## CoPdNi [P3m1]
PBE results
net magnetization: 0.94 Bohr magnetons per atom